Calculated properties

When CaAuNiGe2 (I-4m2) is calculated with GGA-PBEsol, the K0 is 94 GPa.
When Lu5YO9 (P3m1) is calculated with r2SCAN meta-GGA, the directionally averaged hole effective mass (harmonic mean) is 1.059 m₀.
We ran GGA-PBEsol on Cd6MgTe7 (R3m) and found that its elastic constant C13 is 27.55 GPa, its elastic constant C33 is 65.54 GPa, its elastic constant C44 is 11.89 GPa, its VRH Poisson's ratio is 0.347, its longitudinal sound speed in the polycrystalline material is 3.257 km s⁻¹ and its transverse elastic wave velocity in the polycrystal is 1.575 km s⁻¹.
We ran DFT-LDA on ordered Al0.5Ga0.5Sb (P-4m2) (remark: doubtful: it includes the strain energy of another functional's geometry) and found that its mixing energy relative to GaSb and AlSb in the F-43m structure is 5.218 meV atom⁻¹.